DFT results

Crystal	Symmetry	Theory	Calculated band gap [eV]
Al32 Ge15 S16 Sn1	P-4	r²SCANh	1.81